Within CCSD(T)//ωB97X-D3(BJ), the gas-phase dissociation CHFBrI → CHFI + Br (remark: not checked against measurements) is found to have a BDE at 0 K of 2.72 eV.
Within binary-encounter-Bethe (BEB) theory on Hartree-Fock orbitals with an ωB97M-V threshold, gaseous AlMeBr2 (name: dibromo(methyl)aluminium) (remark: not checked against measurements) is found to have a total electron impact ionisation cross-section at 12 eV of 0.345 Å², a total electron impact ionisation cross-section at 15 eV of 2.30 Å², a total electron impact ionisation cross-section at 20 eV of 5.89 Å², a total electron impact ionisation cross-section at 30 eV of 10.2 Å², a total electron impact ionisation cross-section at 50 eV of 13.1 Å² and a total electron impact ionisation cross-section at 70 eV of 13.4 Å².
Within a collision-limit estimate on r2SCAN-D4//PBE0-D3(BJ), the gas-phase reaction IrCp(C2H4)(CO) → IrCp(CO) + C2H4 (remark: not checked against measurements; a ground state's spin is unsure) is found to have a log10(k∞,max/s⁻¹) at 200 °C of -8.1, a log10(k∞,max/s⁻¹) at 300 °C of -3.4 and a log10(k∞,max/s⁻¹) at 400 °C of -0.1.
Within LAK on r2SCAN geometries, a Ga atom (bonded to 4 O; 2.91 Å from the defect) at an O vacancy holding one H (charge -1; as H on metal; the missing O was bonded to 2 Ga and 2 Zn; nearest metals Ga at 1.1 Å, Ga at 1.7 Å, Zn at 2.5 Å, Ga at 3.2 Å and Zn at 3.4 Å) in amorphous GaZnO_x (Ga/Zn = 2/1) (remark: such values missed their lab check; a learned potential made the glass; metals trap two of the electrons, and in HSE06 such forms are almost never as stable as charge +1; includes a lasting rearrangement of the glass) is found to have a C_Q(⁷¹Ga) of -10.4 MHz.
The reaction GaCl(g) → GaCl* (adsorption of a growth species) on H/GaN(0001) (H coverage of 3/4 monolayer, surface supercell of 1.05 nm²) was studied in r2SCAN+rVV10 (remark: not checked against measurements), where its adsorption energy Ead (more negative means stronger binding) equals -1.85 eV.
An O atom (of a hydroxyl; neighbours Zn at 2.03 Å (which has 4 O), In at 2.25 Å (6 O), In at 2.33 Å (6 O); H at 0.971 Å; 0.97 Å from the defect) at interstitial H (charge +1; as a hydroxyl; nearest metals Zn at 2.4 Å, Zn at 2.6 Å, In at 2.7 Å, In at 2.9 Å and Zn at 3.0 Å) in amorphous In-Ga-Zn-O (In:Ga:Zn = 5:1:6) was studied in HSE06 ΔSCF on r2SCAN geometries (remark: a learned potential made the glass; without the cell's charged background, about 0.2 eV higher per unit of positive charge), where its O 1s core-level shift (CLS) from the mean O binding energy in the pristine film equals 2.05 eV.
an unsupported (111) nanosheet comprising 5 cationic layers of orthorhombic Pbcn-ZrO2 (planes indexed using lattice constants 5.0, 5.6, 5.2 Å, surface oxygen replaced by NH, 2 on each face of the 48 Å² cell) was studied in r2SCAN on r2SCAN+rVV10 geometries (remark: not checked against measurements), where its ΔE_bulk of the parent phase relative to the m-phase (P21/c) equals 125.9 meV per cation.
Interstitial Fe in HfZrO4 (P-1) (an ordered alloy) was studied in hybrid DFT (HSE06), where its closest iron–oxygen distance, charge state +4 equals 1.77 Å, its closest iron–oxygen distance, charge state +3 equals 1.81 Å, its closest iron–oxygen distance, charge state +2 equals 1.94 Å, its closest iron–oxygen distance, charge state +1 equals 1.99 Å, its closest iron–oxygen distance, charge state 0 equals 1.97 Å and its closest iron–oxygen distance, charge state -1 equals 1.94 Å.